Calculated properties

crystal  symmetry  case  theory  remark  result
CuAg$_{3}$Sb$_{4}$S$_{8}$  Pm  -  LDA  doubtful: it includes the strain energy of another functional's geometry  energy of mixing from CuSbS2 and AgSbS2 in the Pnma structure 2.469 meV/atom
Ge$_{5}$Te$_{6}$  C2/m  -  mTASK  -  calculated band gap 0.0 eV
Ni$_{3}$AuSb$_{8}$  R$\bar{3}$  (0001) facet, 10.9 Å film  HSE06  -  calculated band gap 0.0 eV
WMo$_{4}$S$_{5}$Se$_{5}$  Cm  atomically thin sheet, 1 layer  SevenNet-0+D3(BJ) (machine-learned potential)  -  cleavage energy 0.5 J/m²
CoCrP$_{2}$  Pmc2$_{1}$  (1 1 0) facet, 8.2 Å film  r2SCAN+rVV10  -  work function 5.3 eV
ScPtAgIn  F$\bar{4}$3m  (1 1 0) facet, 4.7 Å film  HSE06  -  calculated band gap 0.0 eV
MgCdTe2  Pmn21  (110) surface, 11.9 Å film  optB88-vdW  -  electron affinity 3.9 eV
perovskite NaFeF$_{3}$  -  (0 0 1) facet, 8.1 Å film  HISS  -  largest spin moment on one atom 3.619 μB
YWO$_{4}$  Cmmm  (0 1 0) facet, 3.4 Å film  r²SCAN  -  density of states within about 0.2 eV of the Fermi level 0.515 states/eV per atom
Na₂ScCrSe₄  P2/m  S-on-Se substitution (next to 1 Cr, 3 Na and 2 Sc), substitution level 1/16  rMS-RPBEl  -  net spin moment of the cell 12 μB; largest spin moment on one atom 3.101 μB
Pd$_{3}$AgCu$_{2}$  P4/mmm  neutral Ag antisite on the Cu site (Ag$_\text{Cu}$), 24-atom cell  HSE06  -  density of states within about 0.4 eV of the Fermi level 0.358 states/eV per atom
TaRu$_{3}$Al$_{2}$  P4/mmm  (1 1 0) facet, 4.3 Å film  rVV10  doubtful: it includes the strain energy of another functional's geometry  surface energy 2.5 J/m²
RhIn$_{5}$  I4/mcm  -  PBEsol  -  density of states within about 0.4 eV of the Fermi level 0.404 states/eV per atom
Sc$_{4}$HfNi$_{5}$  P4/mmm  (1 1 0) facet, 8.8 Å film  PBEsol  -  surface energy 1.5 J/m²
BaSr$_{2}$Ca$_{3}$  P4/mmm  neutral interstitial N (N$_\text{i}$), 24-atom cell  r²SCAN  -  largest shift of a host atom 0.766 Å
MgCdZn$_{2}$Te$_{4}$  P3m1  -  r2SCAN+rVV10  -  electron effective mass 0.13 electron masses
Fe3Co2Pt7Ni2  P4/mmm  Al substituting for Pt (next to 8 Co and 4 Pt), 7.14% Al  r²SCAN  -  density of states within about 0.4 eV of the Fermi level 0.806 states/eV per atom; spin polarisation near the Fermi level -57.24 %; net spin moment of the cell 33.71 μB; largest spin moment on one atom 3.262 μB
Pt$_{2}$NiCu$_{5}$  Pbam  neutral Cu antisite on the Pt site (Cu$_\text{Pt}$), 32-atom cell, from the pure elements  PBEsol  -  formation energy 0.4 eV
Sc2In3Ga3N8  P3m1  neutral In vacancy (site 3 of 3), 48-atom cell, from the pure elements  PET-OMat-S (machine-learned potential)  -  formation energy 5.9 eV
Zr$_{2}$Co$_{2}$Al  P4/mbm  (1 0 0) facet, 6.9 Å film  r²SCAN  -  mean distance to the nearest neighbour 2.519 Å; distance between the film's outermost nuclei 5.611 Å; shortest distance between two atoms 2.454 Å
SnGe$_{5}$Se$_{3}$TeS$_{2}$  Cm  -  PBEsol  -  mean distance from Te to its 6 nearest neighbours 2.909 Å; mean distance from S to its 6 nearest neighbours 2.794 Å
LaAu$_{4}$  I4/mmm  -  PET-OMat-S (machine-learned potential)  without LO-TO splitting  highest zone-center phonon 158 cm⁻¹
TiIr$_{3}$  P6$_{3}$/mmc  (10$\bar{1}$1) facet, 9.6 Å film  HISS  -  density of states within about 0.2 eV of the Fermi level 0.413 states/eV per atom
Sr$_{4}$PbS$_{5}$  I4/m  -  HSE06  -  calculated band gap 3.1 eV